Calculated properties

When YPd2Al3 (space group P6/mmm) is calculated with TPSS, the average volume per atom is 17.5 Å3/atom.
We ran PBEsol on AuGeAs$_2$ (space group C2/m) (at 5 GPa) and found that its average volume per atom is 18.5 Å3/atom.
We ran r2SCAN on Hg$_2$CuBSe$_4$ (space group I$\bar{4}$) and found that its average volume per atom is 22.4 Å3/atom.
We ran PET-MAD-S 1.6 (machine-learned potential) on In$_4$LaCa (space group Imm2) (-3% axial strain in the [100] direction) and found that its average volume per atom is 27.0 Å3/atom.